Simulation summary

O-covered Mo(110) (0.50 ML, threefold sites, 2×1), surface Mo atom (bonded to 2 O and 10 Mo, and to Cl of the adsorbate; 1.1 Å below the adsorbate-free surface's top heavy atom; one of 2 alike) beside reacted Cl2 (split into 2 × Cl (on Mo)), coverage 0.89 × 10¹⁴ cm⁻² by r2SCAN+rVV10 (remark: other products may be lower) → shortest bond length Mo-O 2.05 Å, longest bond length Mo-O 2.07 Å, shortest bond length Mo-Mo 2.69 Å, longest bond length Mo-Mo 3.17 Å, bond length Mo-Cl (to the adsorbate) 2.56 Å